TM predicts that NiIrW₂ (P4/mmm) has a V/N of 14 Å³/atom.
SOGGA predicts that NbGe₂ (Fddd) has a V/N of 16 Å³/atom.